A film, in (11$\bar{2}$0) orientation, of GaLiTe$_{2}$ (~11 Å thick, indexed on the ordered crystal's axes, outermost Te replaced by S) was studied in HSEsol, where its theoretical energy gap equals 1.48 eV.
MgPbSeTe(11$\bar{2}$0) surface (space group R3m) (slab thickness = 6.4 Å) was studied in PBE, where its theoretical energy gap equals 0.79 eV.
LiSbTe$_{2}$(11$\bar{2}$0) surface (space group P$\bar{3}$m1) (slab thickness = 8.5 Å) was studied in PBE, where its theoretical energy gap equals 0.60 eV.
Al$_{3}$PAsSb(010) surface (space group Cm) (slab thickness = 4.1 Å) was studied in HSE06@PBE, where its theoretical energy gap equals 2.53 eV.